Calculations on LaKSe<sub>4</sub> (No. 125) with HSE06 yield a computed band gap E<sub>g</sub> of 1.59 eV.
Calculations on a L12 SnPd<sub>3</sub>(221) slab (No. 221) with LDA yield a work function φ of 4.88 eV.